First-principles data

Crystal; Space group; Case; Method; Remark; ²⁷Al Fermi contact coupling A_iso [MHz]; b(²⁷Al) = (A∥ − A_iso)/2 [MHz]
wurtzite AlN; P63mc; Ru on Al's site, charge -2, spin 3/2, about C3v symmetry, nucleus: Al with 4 N at 1.82 to 1.91 Å, 3.27 Å from the atom with the most spin, mean of 3 alike; HSE06; the isotropic part lacks core polarization; 2.30; 0.42